Within transition-state theory on optB88-vdW//r²SCAN+rVV10, the reaction Co(CO)3(NO) → Co(CO)3* + NO* at a full inhibitor layer of butanethiol (bound by BuSH → C4H9S* + ½ H2; 5.6 per nm²) on bare TiN(100) (1.78 nm² cell, gas at 10 Pa) (remark: not checked against measurements; from a constrained structure, not a true saddle; its electronic state is in doubt; other bonds change too; the inhibitors move aside, over an unknown barrier; the reference layer relaxed to a lower form; the top is only an upper limit; the top may be a constrained point on the way into the layer; with estimated vibrations) is found to have a log k (base 10, k in s⁻¹) for the surface reaction from the adsorbed state at 250 °C of -13.9.
Within transition-state theory on rev-vdW-DF2//r²SCAN+rVV10, the reaction O-H* + MoO2Cl2 → O-MoO2Cl* + HCl at a full inhibitor layer of (dimethylamino)trimethylsilane (bound by SiMe3(NMe2) + H* → SiC3H9* + C2H7N; 3.1 per nm²), less one molecule per cell, on hydroxylated monoclinic HfO2(-111), with 2.3 terminal OH and 2.3 bridging OH per nm² (1.31 nm² cell, gas at 10 Pa) (remark: not checked against measurements; a lower path may exist; from a constrained structure, not a true saddle; the reference layer relaxed to a lower form; the top may be a constrained point on the way into the layer; with estimated vibrations) is found to have a log10 of the net rate per site in s⁻¹ at 250 °C, ignoring competing reactions of -2.0, a log10 of the net rate per site in s⁻¹ at 400 °C, ignoring competing reactions of -1.1 and a log10 of the net rate per site in s⁻¹ at 550 °C, ignoring competing reactions of -0.9.
Within r²SCAN+rVV10, the reaction O-H* + Y(MeCp)3 → O-Y(MeCp)2* + MeCpH (Y(MeCp)3 = tris(methylcyclopentadienyl)yttrium) on amorphous SiO2 with 4.1 OH/nm² (1.45 nm² cell) (remark: one patch of a glass that a learned potential made; the slab has a lower form) is found to have a ZPE(TS) − ZPE(separated reactants) of -0.08 eV.